Computed values

* BCoMgO4 (Pnma, #62): r²SCAN+U shifted to the HSE06 gap long-wavelength refractive index 1.96, optical permittivity ε_opt 3.85, real refractive index (589 nm) 2.01, long-wavelength Δn 0.139, birefringence Δn at 589 nm 0.160, Abbe number Vd 26
* RbPbVO5 (C2/c): r²SCAN shifted to the HSE06 gap long-wavelength refractive index 2.06, optical permittivity ε_opt 4.23, real refractive index (589 nm) 2.15, long-wavelength Δn 0.129, birefringence Δn at 589 nm 0.153, direct absorption edge (α = 1 μm⁻¹) 2.73 eV
* BiBr6InMg (P-31c, #163): r²SCAN shifted to the HSE06 gap with spin–orbit coupling long-wavelength refractive index 2.20, optical permittivity ε_opt 4.85, real refractive index (589 nm) 2.58, long-wavelength Δn 0.028, birefringence Δn at 589 nm 0.037, direct absorption edge (α = 1 μm⁻¹) 2.15 eV
* NdBr2Cl (Cmcm): r²SCAN+rVV10 shifted to the HSE06 gap long-wavelength refractive index 2.00, optical permittivity ε_opt 4.02, real refractive index (589 nm) 2.06, long-wavelength Δn 0.100, birefringence Δn at 589 nm 0.111, Abbe number Vd 28
* Cs2C3HO3N3·2H2O (Imm2, #44): r²SCAN shifted to the HSE06 gap long-wavelength refractive index 1.60, optical permittivity ε_opt 2.57, real refractive index (589 nm) 1.62, long-wavelength Δn 0.190, birefringence Δn at 589 nm 0.207, Abbe number Vd 46
* CsIMnO6 (P312, #149): r²SCAN shifted to the HSE06 gap long-wavelength refractive index 1.87, optical permittivity ε_opt 3.51, real refractive index (589 nm) 1.92, long-wavelength Δn 0.139, birefringence Δn at 589 nm 0.162, Abbe number Vd 24
* O6TeY2 (P21/c, #14): r²SCAN shifted to the HSE06 gap long-wavelength refractive index 1.85, optical permittivity ε_opt 3.41, real refractive index (589 nm) 1.87, long-wavelength Δn 0.049, birefringence Δn at 589 nm 0.051, Abbe number Vd 50
* AuI4O12Tl (C2, #5): r²SCAN shifted to the HSE06 gap long-wavelength refractive index 2.10, optical permittivity ε_opt 4.41, real refractive index (589 nm) 2.18, long-wavelength Δn 0.201, birefringence Δn at 589 nm 0.231, Abbe number Vd 19
* Bi4Ca8H2O (I4/mmm, #139): r²SCAN+rVV10 shifted to the HSE06 gap long-wavelength refractive index 2.96, optical permittivity ε_opt 8.75, real refractive index (589 nm) 3.63, long-wavelength Δn 0.063, birefringence Δn at 589 nm 0.177, direct absorption edge (α = 1 μm⁻¹) 1.78 eV
* Ga2STe2 (Imm2, #44): r²SCAN+rVV10 shifted to the HSE06 gap long-wavelength refractive index 2.80, optical permittivity ε_opt 7.86, real refractive index (589 nm) 3.14, long-wavelength Δn 0.108, birefringence Δn at 589 nm 0.160, direct absorption edge (α = 1 μm⁻¹) 2.51 eV
* rhombohedral Cr2S3: r²SCAN shifted to the HSE06 gap long-wavelength refractive index 3.28, optical permittivity ε_opt 10.7, real refractive index (589 nm) 3.80, long-wavelength Δn 0.021, birefringence Δn at 589 nm 0.053, direct absorption edge (α = 1 μm⁻¹) 1.41 eV
* C7H9NOS (P21/c, #14): r²SCAN+rVV10 shifted to the HSE06 gap long-wavelength refractive index 1.76, optical permittivity ε_opt 3.08, real refractive index (589 nm) 1.80, long-wavelength Δn 0.154, birefringence Δn at 589 nm 0.170, Abbe number Vd 26